DFT results

one Ta atom adsorbed on the Al(111) slab with an applied equibiaxial tensile strain of 1.5% | r2SCAN+rVV10 (remark: this method missed its lab check on metal adatoms; one such structure, met by chance) | E_ad from the free atom, after surface incorporation or rearrangement: -7.557 eV